Crystal  Case  Method  Remark  NQCC C_Q for ¹⁷O [MHz]
a-InGaZnO$_{4}$ (cooling rate 3 K/ps)  O atom (bonded to 2 In and 1 Ga at 1.82 to 2.16 Å) (the higher in coupling of 2 such), quenched sample no. 2, free of defects  HSE06 on r²SCAN geometries  such values missed their lab check; a learned potential made the glass  5.53